{"compound": "β-Si3N4 (0001) with surface densities of 6.0 nm⁻² for NH2 and 6.0 nm⁻² for NH", "system": "surface N atom (bonded to 2 Si, and to Si of the adsorbate; 1.3 Å below the adsorbate-free surface's top heavy atom) beside the adsorbed product of the step N-H* + N-SiH(NMe2)2* → (N)2SiH(NMe2)* + HNMe2 (earlier: SiH(NMe2)3 binds at N-H and loses NMe2 as HNMe2), adsorbed at an areal density of 0.67/nm²", "method": "r²SCAN ΔSCF on r²SCAN+rVV10 geometries", "remark": "its lab check passed, but had no case like this; the product may have lower forms", "EB(N 1s) (adsorbate-free surface E_vac = 0, calibrated to one experimental line) [eV]": 400.79, "N 1s core-level shift with respect to the substrate line [eV]": 0.37, "N 1s XPS shift due to initial-state effects, measured from the substrate's own peak [eV]": 0.33, "final-state component of the N 1s CLS (referenced to the substrate line) [eV]": 0.04}